Simulation summary

* CaYAl3O7 (space group P21): r²SCAN mean electron mass 0.51 m_e
* KOsOF4 (space group C2/m): r2SCAN shifted to the HSE06 gap refractive index at long wavelengths 2.24, electronic permittivity 5.02, refractive index at 589 nm 2.75, birefringence at long wavelengths 1.466, birefringence at 589 nm 2.485, onset of direct absorption at 1 per μm 2.58 eV